First-principles data

| compound | space group | case | functional | remark | specific surface energy [J/m2] | lab value |
|---|---|---|---|---|---|---|
| LiTiO<sub>2</sub> | I4<sub>1</sub>/amd, no. 141 | (001)-oriented surface, thickness t = 8.4 Å | r2SCAN | - | 0.98 | - |
| SnGeO<sub>4</sub> | Cmmm, no. 65 | (010)-oriented surface, thickness t = 10.0 Å | PBE | - | 0.99 | - |
| hcp Pb | P63/mmc | (10-10) surface, 12.0 Å film | LDA | - | 0.47 | Pb (Fm-3m): mean surface energy = 0.62 J/m² (high temperature, printed temperature unit doubtful) |
| stishovite (SiO2) | P42/mnm | (110) surface, 15.0 Å film | MACE-MPA-0 (machine-learned potential) | - | 1.02 | SiO2 (amorphous): mean surface energy = 0.26 J/m² (296 K, total surface energy, anhydrous, heat of solution) |
| RuCoNiAl<sub>6</sub> | P3m1, no. 156 | (11-20)-oriented surface, thickness t = 8.1 Å | PET-OMat-S (machine-learned potential) | - | 1.40 | - |
| InGa<sub>2</sub>Al<sub>2</sub>Sb<sub>5</sub> | Imm2, no. 44 | (100)-oriented surface, thickness t = 6.7 Å | PBE+D3 | doubtful: it includes the strain energy of another functional's geometry | 0.64 | - |
| β-ZrSi | Cmcm, no. 63 | (010)-oriented surface, thickness t = 14.8 Å | PET-MAD-S 1.6 (machine-learned potential) | - | 2.02 | - |
| Heusler Ni<sub>2</sub>MnIn | - | (110)-oriented surface, thickness t = 4.3 Å | LDA | - | 1.96 | - |
| Ge<sub>3</sub>Si<sub>2</sub>C<sub>3</sub> | P3m1, no. 156 | (11-20)-oriented surface, thickness t = 8.2 Å | PBE | - | 0.71 | - |
| cubic ScB<sub>12</sub> | - | (001)-oriented surface, thickness t = 7.4 Å | PW91 | doubtful: it includes the strain energy of another functional's geometry | 3.86 | - |
| Be<sub>2</sub>BiI | P3m1, no. 156 | (11-20)-oriented surface, thickness t = 6.2 Å | r2SCAN | doubtful: it includes the strain energy of another functional's geometry | -0.07 | - |
| Sc<sub>3</sub>Al<sub>2</sub>N<sub>5</sub> | Immm, no. 71 | (010)-oriented surface, thickness t = 8.8 Å | PET-MAD-S 1.6 (machine-learned potential) | - | 1.28 | - |